crystal & system & method & remark & excess activation energy of vacancy-mediated hopping over Mo's own (hop barrier difference less vacancy binding) [eV] \\
\hline
B on Mo's site in amorphous MoN & mean over sites & RPBE on r2SCAN geometries & not checked against measurements; a learned potential made the glass; other atoms move most in some hops; only 1 site gave a value; sites were chosen for an easy hop of the host's atom & -0.06 \\